Computed values

Na$_2$LiTeF (space group P4/mmm, No. 123); HSE06; cell volume per atom 18.8 Å³/atom
VWSn (space group I4/mmm), (101) surface, 12.5 Å film; AM05 (remark: doubtful: it includes the strain energy of another functional's geometry); surface formation energy 2.34 J/m²
Ba4ZrTa2RuO12 (space group R-3m); r2SCAN (remark: doubtful); hole effective mass m$_h$* harmonically averaged over directions 7.901 mₑ
Ba$_3$BiAsS$_8$ (space group P3m1, No. 156); PET-OMat-S (machine-learned potential); E$_{form}$ -0.94 eV/atom
Sc6AlN7 (space group I4/mmm), C substituting for N (site 2 of 4), 14.3% C; r2SCAN (remark: doubtful: the k-mesh, or the interpolation on it, may be too coarse); ⟨d⟩ from the doped site to its 6 NNs 2.272 Å
Ta2NbWC4 (space group R3m), (11-20) surface, 4.7 Å film; r2SCAN; near-Fermi-level density of states (DOS, window half-width ≈ 0.2 eV) 0.517 states/eV per atom
AgSbSe (space group Pnma), (010) surface, 10.7 Å film; r2SCAN; ⟨d$_{NN}$⟩ 2.578 Å; slab thickness d between the centres of the outermost atoms 8.813 Å; shortest interatomic distance d$_{min}$ 2.540 Å
BaSr$_2$Pd$_2$ (space group Cmc2$_1$, No. 36); PET-MAD-S 1.6 (machine-learned potential); lowest optical-branch frequency at the BZ center (negative for an imaginary mode) 34.57 cm⁻¹
Ta2MoPd (space group P4/mmm), (110) surface, 11.4 Å film; PBEsol; E$_{vac}$ − E$_F$ 4.68 eV
Pd$_2$Al(001) slab (space group Pnma, No. 62), 7.8 Å thick film; r2SCAN+rVV10; E$_{vac}$ − E$_F$ 4.55 eV
Ba$_3$Ta$_2$TiO$_9$ (space group P$\bar{3}$m1, No. 164), neutral Ta monovacancy, 45 atoms per supercell; HSE06; near-Fermi-level density of states (DOS, window half-width ≈ 0.4 eV) 0.133 states/eV per atom
Au$_5$In$_2$Sb$_2$(10$\bar{1}$0) slab (space group P$\bar{3}$m1, No. 164), 14.2 Å thick film; PBEsol; surface formation energy 0.41 J/m²